First-principles data

crystal  symmetry  system  theory  result  measured
Ba<sub>4</sub>Sb<sub>2</sub>O  P4/nmm  -  r2SCAN meta-GGA  calculated least direct gap 0.66 eV  -
SrLa<sub>4</sub>NiS<sub>4</sub>  Cmcm  -  DFT (PBEsol)  density 5.62 g/cm³; energy above competing phases 37 meV/atom; states at Fermi level 0.58 per eV per atom  -
Sr<sub>6</sub>Mn<sub>2</sub>TiGe<sub>3</sub>O<sub>18</sub>  P3m1  -  r2SCAN meta-GGA  calculated band gap 1.58 eV  -
Hg<sub>2</sub>Al<sub>4</sub>SnSiAs<sub>8</sub>  C2  -  r2SCAN+rVV10  shear modulus 37 GPa; Young's modulus 94 GPa  -
Na<sub>5</sub>Fe<sub>4</sub>(AsO<sub>4</sub>)<sub>5</sub>(SeO<sub>4</sub>)  I-4c2  -  r2SCAN+rVV10  bulk modulus 101 GPa  -
TlInSe<sub>2</sub>  R-3m  -  r2SCAN+rVV10  density 7.42 g/cm³; energy above competing phases 16 meV/atom; cohesive energy 3.25 eV/atom  TlInSe2 (tetragonal, I4/mcm): density = 7.18 g/cm³ (single crystal, 293 K)
Li<sub>4</sub>Cd<sub>3</sub>Ga  P-4m2  -  r2SCAN+rVV10  bulk modulus 44 GPa  -
CaSe  R-3m  -  r2SCAN meta-GGA  formation energy -2.27 eV/atom  CaSe (B1, Fm-3m): formation enthalpy = -368.2 kJ/mol (298.15 K)
Cs2TiTeS2  Cmcm  -  an optimally tuned hybrid with spin-orbit coupling  calculated band gap 2.41 eV  -
Zr3P  P42/n  (001) surface  r2SCAN meta-GGA  surface energy 1.88 J/m2  -
Zr<sub>2</sub>O<sub>3</sub>  P-4m2  (101) slab  DFT (PBEsol)  surface energy 1.66 J/m2  -
ZnGaAlSiN<sub>4</sub>  Pc  (010) slab  r2SCAN meta-GGA  surface energy 2.12 J/m2  -